Calculated properties

Li2Pb2O3 (I2_13) | HSE06 hybrid DFT | low-frequency dielectric constant: 14.9
Ca7Ge4Cl28 (P-1) | derived from HSE06, and from the Bethe-Salpeter equation (on r²SCAN's bands, from G0W0's gap), with any spin-orbit correction | first bright exciton energy with spin-orbit correction: 5.03 eV
Ca2Al3Zr14N19 (P3m1) | r2SCAN meta-GGA | spectral bandwidth of optical hyperbolicity: 0.00 eV | chroma √(a*² + b*²): 22 | CIE L*: 76 | red–green coordinate a*: 2 | b* component in CIE L*a*b* color space: 22 | planar-surface αs: 51 %
AlTi4N3(20-21) (P6_3/mmc) | r2SCAN meta-GGA | surface formation energy: 2.36 J/m²
tetragonal BaO2 (I4/mmm) | rev-vdW-DF2 | net spin moment: 0.00 μB/atom
KCaCrO4F (Pna2_1) | HSE06 hybrid DFT | calculated lowest direct bandgap: 4.52 eV
NaCaAg4 (F-43m) | r2SCAN meta-GGA | net spin moment: 0.00 μB/atom
Bi2MnO4 (P4/ncc) | r²SCAN+U | bulk elastic modulus: 34 GPa
BaGa2SiS6 (P1) | r2SCAN meta-GGA | net spin moment: 0.00 μB/atom
CoNi4Zn2Si8 (I4/mmm) | DFT (PBEsol) | ΔHf: -0.44 eV per atom
Li2O (Pnma) | DD-r²SCANH | calculated energy band gap: 9.64 eV [experiment: Li2O (Fm-3m): band gap 8.0 eV (single crystal)]
CuB3S4 (C2/m) | r2SCAN meta-GGA | decomposition energy (negative if stable): 46 meV/atom
RaPrCuS3(010) (Cmcm) | r²SCAN+rVV10 | surface formation energy: 0.88 J/m²
BiOF2(101) (P-1) | r²SCAN+rVV10 | surface formation energy: 0.34 J/m²
Ca3Fe5GaAs6 (P1) | r2SCAN meta-GGA | calculated energy band gap: 0.20 eV
Bi2BeB2O7 (P-42_1m) | r²SCAN+rVV10 | net spin moment: 0.00 μB/atom
Rh4Zn3Al (Im-3m) | DFT (PBEsol) | volume: 13.1 Å³/atom
VReS4 (Pmma) | r²SCAN+rVV10 | density ρ: 5.85 g/cm3 | energy of cohesion: 5.07 eV per atom
MgGeTeO6 (P312) | r2SCAN meta-GGA | volume: 10.0 Å³/atom
Sr6Mg23In(100) (Fm-3m), another cut | r2SCAN meta-GGA | surface formation energy: 0.68 J/m²
ScMo2O6 (P2_1) | r²SCAN+U | modulus of rigidity (G): 96 GPa | modulus of elasticity: 250 GPa
NaAgIn2Se4(01-15) (R-3m) | r2SCAN meta-GGA | surface formation energy: 0.31 J/m²
2H-BaNiO3 (P6_3/mmc), temperature: 600, bands: hse06, carriers: electrons, doping: 19 | phonons at Γ and the response to a field (r²SCAN+U) | effective PO phonon energy ħω_PO: 30 meV
CsKHfO3 (Pnma) | r2SCAN meta-GGA | bulk elastic modulus: 51 GPa